Simulation summary

| compound | case | theory | remark | result |
|---|---|---|---|---|
| hydroxylated anatase TiO2(001), with 4.7 terminal OH per nm² | surface Ti atom (bonded to 5 O, and to O of the adsorbate; 1.5 Å below the adsorbate-free surface's top heavy atom) beside intact adsorbed EtCOOH, coverage 0.78 per nm² | PBEsol ΔSCF on r2SCAN+rVV10 geometries | the real surface's full reconstruction is left out; its calibration, in a metal, may not carry over; less sure for a transition metal in a compound | BE(Ti 2p3/2) relative to E_vac of the surface prior to adsorption (single-line experimental calibration) 463.23 eV |
| bare C54-TiSi2(001) | surface Ti atom (bonded to H and 8 Si; level with the adsorbate-free surface's top heavy atom) beside intact adsorbed SiH3(NiPr2), coverage 0.64 per nm² | RPBE ΔSCF on r2SCAN+rVV10 geometries | its lab check passed, but had no case like this; the thin slab distorts; the surface is metastable, as it has a lower form; its calibration, in a metal, may not carry over; a bond of the surface opens | Ti 2p3/2 BE (vs. EF, one-point calibration to experiment) 453.81 eV |